DFT results

r²SCAN+rVV10 gives NbS4I (space group C2/c, monoclinic) a Fermi-level DOS projected onto Nb 4d orbitals (per eV per Nb atom) of 0.22, a Fermi-level DOS projected onto S 3p orbitals (per eV per S atom) of 0.030 and a Fermi-level DOS projected onto I 5p orbitals (per eV per I atom) of 0.076.